First-principles data

transition-state theory on r²SCAN+rVV10 run on Si2N2O (amorphous), one Ar atom (remark: not checked against measurements; a learned potential made the glass; uncertain by an order of magnitude or more; a real film may be far more permeable) finished: log10 P (P in mol m⁻¹ s⁻¹ Pa⁻¹, dilute gas, 25 °C, median of 5 cells) = -96.7, log10 P (P in mol m⁻¹ s⁻¹ Pa⁻¹, dilute gas, 200 °C, median of 5 cells) = -66.3, log10 P (P in mol m⁻¹ s⁻¹ Pa⁻¹, dilute gas, 400 °C, median of 5 cells) = -51.0, log10 P (P in mol m⁻¹ s⁻¹ Pa⁻¹, dilute gas, 900 °C, median of 5 cells) = -35.4
LAK on r²SCAN geometries run on amorphous In-Ga-Zn-O (In:Ga:Zn = 1:1:4), O atom (bonded to 2 Ga and 1 Zn; 3.07 Å from the defect) at interstitial H (charge -1; as a hydroxyl; nearest metals Zn at 2.2 Å, Zn at 2.4 Å, Zn at 2.4 Å, Ga at 2.6 Å and In at 2.9 Å) (remark: such values missed their lab check; a learned potential made the glass; it may ionize in a larger cell; metals trap two of the electrons, and in HSE06 such forms are almost never as stable as charge +1) finished: C_Q (e²qQ/h) of ¹⁷O = 4.42 MHz
rev-vdW-DF2//r²SCAN+rVV10 run on Cu(111) (clean surface), reaction MoO2Cl2 → MoO2Cl* + Cl* at a full inhibitor layer of acetylacetone (enol) (bound by Hacac → C5H7O2* + ½ H2; 2.7 per nm²), less one molecule per cell,, cell footprint 1.48 nm² (remark: not checked against measurements; from a constrained structure, not a true saddle; the inhibitors move aside, over an unknown barrier) finished: ΔE‡ relative to the separated reactants = -1.40 eV, ETS(inhibited) − ETS(uninhibited), each at its best site = -0.64 eV
r²SCAN+rVV10 with HSE06 band edges run on 2H-Se2W (space group P63/mmc), substitutional Co impurity at the W site (remark: this method missed its lab check on levels) finished: E_ZPL (hole capture, initial charge -1) = 0.79 eV, lattice reorganization energy λ (h⁺ capture, initial q = -1) = 0.07 eV, emission bandwidth at 300 K for hole capture by a center of charge -1 = 0.14 eV
HSE06 on r²SCAN geometries run on amorphous InGaZnO4, In atom (neighbours O at 2.05, 2.07, 2.16 and 2.18 Å; nearest metal Ga at 3.03 Å; 2.17 Å from the defect) at an O vacancy (charge +1; the missing O was bonded to 1 In, 1 Ga and 1 Zn; nearest metals Ga at 1.7 Å, Zn at 2.1 Å, In at 2.2 Å, Zn at 2.8 Å and Zn at 3.0 Å) (remark: not checked against measurements; a learned potential made the glass; this method's Ga and In couplings were 30 to 70% too small in two measured radicals; the isotropic part lacks core polarization; this form is never the stable one in HSE06) finished: ¹¹⁵In Fermi contact hyperfine coupling = 354 MHz, ¹¹⁵In HFCC (smallest-magnitude principal component) = 326 MHz, principal ¹¹⁵In hyperfine coupling constant of intermediate magnitude = 334 MHz, principal ¹¹⁵In hyperfine coupling constant of greatest magnitude = 401 MHz
r²SCAN on HSE06 geometries run on Si, Au–H complex (Au_Si–H_i), charge -1, spin 1/2, about C1 symmetry, nucleus: Si with 4 Si at 2.36 to 2.37 Å, 7.72 Å from the atom with the most spin (remark: the isotropic part lacks core polarization) finished: isotropic HFCC of ²⁹Si = -28.5 MHz, anisotropic part b of the silicon-29 hyperfine interaction (where A∥ = a + 2b) = -4.16 MHz
harmonic transition-state theory on r²SCAN+rVV10//rev-vdW-DF2 run on CH3(ads) → CH2(ads) + H(ads) on the Ru(10-15) surface (remark: the same calculation in rev-vdW-DF2 missed its lab check on barriers) finished: log10 of the forward rate constant in s⁻¹ at 200 °C = 7.7, log10 of the forward rate constant in s⁻¹ at 300 °C = 8.6, log10 of the forward rate constant in s⁻¹ at 400 °C = 9.3, lg(k_rev/s⁻¹) at 300 °C, site-normalised, unit coverages = 6.2
ωB97M-V//ωB97X-D3(BJ) run on bond cleavage in isolated Ru(O2CH)3⁻ giving Ru(O2CH)2⁻ + O2CH (remark: not checked against measurements; a ground state's spin is unsure) finished: energy change on dissociation at 0 K = 4.30 eV
optB88-vdW//rev-vdW-DF2 run on Si-terminated PtSi(011) slab (axes b < a < c) carrying adsorbed SiCl3N(CH3)2 (remark: the same calculation in rev-vdW-DF2 missed its lab check) finished: energy of adsorption (negative = exothermic) = -0.99 eV, E_f vs. CH4(g), NH3(g), SiH4(g), HCl(g) and H2(g) = -2.21 eV
r²SCAN molecular dynamics run on cubic MgO (space group Fm-3m), O recoil, [0.2 -0.44 1] recoil in a 184-atom cell at 0 K, 6-fold Mg coordination, launched 26° from the vector to a bonded neighbour, initial line of flight passing 0.8 Å from the Mg atom 4.6 Å ahead (remark: not checked against measurements) finished: stored energy of the relaxed damage for a recoil energy of 42.8 eV = 10.04 eV
r²SCAN run on F occupying the oxygen site in amorphous 1:1:2 In-Ga-Zn oxide, avg. over sites (remark: a learned potential made the glass; not checked against measurements) finished: reaction energy ΔE for V_O (charge 0) + ½F2 → filled site (charge +1) with EF at the conduction band minimum (negative if favourable) = -4.42 eV, reaction energy ΔE for V_O (charge +2) + ½F2 → filled site (charge +1) with EF at the conduction band minimum (negative if favourable) = -4.48 eV
transition-state theory on r²SCAN-D4//PBE0-D3(BJ) run on gas-phase reaction Si(OMe)4 + NH3 → Si(NH2)(OMe)3 + MeOH (remark: not checked against measurements; the barrier from the reactants' complex may be much higher) finished: lg(k′/s⁻¹) at 200 °C and 100 Pa coreactant partial pressure, pseudo-first-order = -10.2, lg(k′/s⁻¹) at 300 °C and 100 Pa coreactant partial pressure, pseudo-first-order = -7.9, lg(k′/s⁻¹) at 400 °C and 100 Pa coreactant partial pressure, pseudo-first-order = -6.4
HSE run on c-In2O3, Li in an interstitial position, q = +1 finished: shortest Li–O distance around Li (×2) = 1.82 Å, longitudinal force constant ΦL(Li–O) for the 2 O atoms nearest to Li = 4.6 eV/Å², Li–O distance (3rd to 4th nearest O atoms) = 2.06 Å, spring constant for stretching between lithium and the 3rd to 4th closest oxygen atoms = 0.2 eV/Å², dNN(Li–In) = 2.53 Å, Li–In stretching force constant for the nearest In atom = 3.5 eV/Å²
r²SCAN run on amorphous In-Ga-Zn oxide (In:Ga:Zn = 4:1:1), O atom (bonded to 2 In and 1 Ga; 3.80 Å from the defect) at interstitial H (charge +1; as a hydroxyl; nearest metals Ga at 2.4 Å, In at 2.7 Å, In at 2.7 Å, Ga at 2.9 Å and Ga at 3.1 Å) (remark: such values missed their lab check; a learned potential made the glass) finished: C_Q (e²qQ/h) of ¹⁷O = 5.04 MHz, quadrupole asymmetry parameter η = 0.35
transition-state theory on HSE06-D3(BJ)//r²SCAN+rVV10 run on amorphous Si3N4 with 4.3 NH2 and 4.3 NH per nm², tetrakis(ethylmethylamido)hafnium adsorbed on a full inhibitor layer of acetic acid (bound by AcOH + NH2* → C2H3O2* + NH3; 4.3 per nm²), 1.16 nm² cell, gas at 10 Pa (remark: not checked against measurements; crowded by its periodic images; one patch of a glass that a learned potential made; the slab has a lower form; with estimated vibrations) finished: log10(equilibrium coverage) of the molecularly adsorbed species at 250 °C, as a fraction of sites and with reactions neglected = -7.9
r²SCAN+rVV10 run on bilayer of α-In2Se3-type Ga2S3 (fourfold side up) on α-In2Se3-type Ga2S3 (fourfold side down) sliding from AbBcA BaCcB to AbBcA CbAaC stacking, site order: bottom to top, uppercase = anion (remark: not checked against measurements) finished: lattice constant a (taken from the isolated layer and kept fixed) = 3.593 Å, magnitude of the electrostatic potential step across a lone α-In2Se3-type Ga2S3 layer on this lattice = 1.596 V, change in the electrostatic potential discontinuity, top-side minus bottom-side vacuum = -43.8 mV, switchable vertical polarization in 2D (half the absolute difference in areal dipole density between the two states) = 0.194 pC/m, interlayer binding energy Eb = 16.74 meV/Å^2, monolayer 2D elastic constant C11 = 107.8 N/m